{"formula": "HfSnS3O", "sg": "Cm", "case": "+1.2% [010] uniaxial strain", "xc": "PBE", "volume per atom [A^3/atom]": 21.7}
{"formula": "Ta3C2Si", "sg": "P63/mmc", "case": "(0001) in-plane biaxial strain of -0.5%", "xc": "PBE", "theoretical band gap Eg [eV]": 0.00}
{"formula": "hafnium germanate", "sg": "P21212", "xc": "PBEsol", "lowest zone-center optical phonon frequency (negative if imaginary) [1/cm]": 102.8}
{"formula": "Hf5NbC6", "sg": "C2/m", "case": "(001) in-plane biaxial strain of +1.2%", "xc": "PET-OMAD-S (machine-learned potential)", "E_strain [meV/atom]": 4.693, "mean in-plane normal stress in the tension-positive convention [GPa]": 5.136}
{"formula": "FeNiW2O8", "sg": "C2/m", "xc": "PBE+U", "cell parameter a [Å]": 9.898, "b [Å]": 8.904, "length of lattice vector c [Å]": 7.973, "conventional unit cell angle β [°]": 114.6}
{"formula": "GaAlBN3", "sg": "P3m1", "xc": "rev-vdW-DF2", "formation energy per atom [eV/atom]": -0.48}
{"formula": "MnNi3Al2", "sg": "I4/mmm", "case": "67% unlike-species pairs, I4/mmm ordering", "xc": "LAK", "remark": "doubtful: it includes the strain energy of another functional's geometry", "formation energy per atom [eV/atom]": -0.49}
{"formula": "ScGaN2", "sg": "R-3m", "case": "on the lattice of InGaN2", "xc": "PBE", "remark": "doubtful", "harmonic mean of the directional hole effective masses [m0]": 0.559}
{"formula": "In2GaAs3", "sg": "Imm2", "xc": "PBE", "lowest zone-center optical phonon frequency (negative if imaginary) [1/cm]": 52.47}
{"formula": "AgSbBr4", "sg": "R-3m", "xc": "PBE+D3(BJ)", "density ρ [g/cm^3]": 5.444, "average nearest-neighbor distance [Å]": 2.873, "cell parameter a [Å]": 4.208, "length of lattice vector c [Å]": 32.77, "average Sb-site bond length (6 nearest neighbors) [Å]": 2.898}
{"formula": "MgZnO2", "sg": "P3m1", "xc": "LDA (VWN)", "remark": "doubtful: it includes the strain energy of another functional's geometry", "energy per atom referenced to the Cm structure [meV/atom]": 1.49}
{"formula": "SnSi5Ge5C", "sg": "Pm", "case": "+1% uniaxial strain along [100]", "xc": "PBEsol", "maximum first-shell Sn–neighbour separation r_max [Å]": 2.222, "mean transverse strain ε_trans [%]": -0.256}